First-principles data

With HISS, we obtain for a near-interface O vacancy in polar-face SiO2/4H-SiC interface model 3 (0.8 Å into a-SiO2 from interface 1 (a-SiO2 on Si-face (0001) 4H-SiC), 2 Si neighbors) (remark: one site in one model; the carrier is trapped on other atoms nearby; the same calculation in HSE06 missed its lab check) an effective electron correlation energy, U_eff, of the defect in charge state 0 of 4.84 eV.